clean TiN(100) surface, H2 adsorbed on a full inhibitor layer of diethyl sulfide (bound by Et2S → C2H5S* + C2H5*; 2.2 per nm²), simulation cell cross-section 1.78 nm² by r²SCAN+rVV10 (remark: this method missed its lab check on layers' densities and losses) => adsorption energy of the intact molecule, negative when bound -0.14 eV
bare Ru(0001), tris(acetylacetonato)ruthenium adsorbed, 1.57 nm² cell by rev-vdW-DF2//r²SCAN+rVV10 (remark: this method missed its lab check on desorption; crowded by its periodic images; the adsorbed molecule has a nearly broken bond) => adsorption energy of the intact molecule, negative when bound -4.02 eV
amorphous HfO2 with 6.7 OH/nm², GaCl3 adsorbed, simulation cell cross-section 1.19 nm² by ωB97M-V//r²SCAN+rVV10 (remark: not checked against measurements; includes a surface proton's move; one patch of a glass that a learned potential made) => adsorption energy of the intact molecule, negative when bound -2.32 eV